compound & case & method & remark & average O-Mg back-bond ICOHP before surface modification (bonds that stay intact, surface O that receives 1 added H) [eV] & mean ICOHP of remaining oxygen–magnesium back bonds after the modification at surface O attached to 1 added H [eV] \\
\hline
hydroxylated MgO(111), with 13.1 bridging OH per nm², after adsorbing 6.6 HCl per nm² & 0.92 nm² cell & r²SCAN+rVV10 & a rebuilt layer, which a real surface needn't reach; from a provisional projection & -1.41 & -1.02 \\